First-principles data

formula; symmetry; system; theory; remark; result
NbLaO4; I41/a; neutral Nb monovacancy, Nb-rich limit; DFT (r2SCAN); ends as O on Nb's site beside a vacancy of O; "unrelaxed formation energy 18.73 eV; change of net moment 1 μB"
β-B2O3; Cmc21; N on O's site, site 8b at 0.21 0.13 0.35, in the growth that favours it most; r2SCAN with HSE06 band edges; further charges may be stable; formation energy with Fermi level in mid gap -0.06 eV